| compound | system | functional | remark | theoretical tensile strength change compared with the solute-free boundary [%] |
|---|---|---|---|---|
| Al substituting for Cu at the Σ5 (310)[001] symmetric tilt grain boundary in fcc Cu | one Al atom per 0.20 nm² of boundary, pulled along its normal at 0 K with the lateral lattice held, 40-site bicrystal 3.6 Å across at its narrowest with boundaries 12 Å apart | r2SCAN | not checked against measurements; too small to tell from the scatter between runs | 9.5 |
| substitutional bismuth at the Σ7 (321)[-111] symmetric tilt grain boundary of fcc Au | 1 Bi per 0.32 nm² of GB, tension ⊥ GB, 0 K, fixed lateral cell, 44-site bicrystal, min. lateral size 5.1 Å, GB–GB distance 12 Å | RPBE | not checked against measurements; the boundary with Bi rearranged before its highest stress | -23.1 |